Task: estimate the r2SCAN meta-GGA result for O at the N position (O(N)) (site 1 of 3) in HfZrCN [P3m1] (1/9 substitution).
Answer: lattice constant a 3.273 Å, lattice constant c 16.00 Å, mean distance from the doped site to its 6 nearest neighbours 2.400 Å and change in volume per atom 0.190 %

Task: estimate the SCAN result for Pt3B [P6_322].
Answer: density of states within about 0.4 eV of the Fermi level 0.408 states/eV per atom

Q: What does DFT-LDA give for Fe at the Co position (Fe(Co)) in full-Heusler MnCo2Sn (1/16 substitution) (remark: doubtful: it includes the strain energy of another functional's geometry)?
A: The substitution energy is 0.3 eV.

Task: estimate the optB86b-vdW result for Cu at the Zn position (Cu(Zn)) in Mg6IrZn [I4/mmm] (1/9 substitution) (remark: doubtful: it includes the strain energy of another functional's geometry).
Answer: substitution energy -0.1 eV

Task: estimate the DFT (PBEsol) result for Co2Pd2PtMn4 [C2/m].
Answer: magnetic moment 1.9 μB per atom

Task: estimate the r2SCAN meta-GGA result for a neutral La monovacancy (V(La)) in LaRhPd2Al4 [R-3m] (relative to the pure elements, supercell of 32 atoms).
Answer: formation energy 3.6 eV

Task: estimate the DFT (PBEsol) result for the (11-20) surface of PdNi5 [P-6m2] (6.3 Å film).
Answer: magnetic moment 0.6 μB per atom

Q: What does vdW-DF2 give for Rb at the Ba position (Rb(Ba)) (11-fold site) in Ba2SiSe4 [P2_1/m] (25% Rb doping)?
A: The calculated widest gap near the Fermi level is 1.536 eV and the calculated gap between filled and empty levels is 0.000 eV.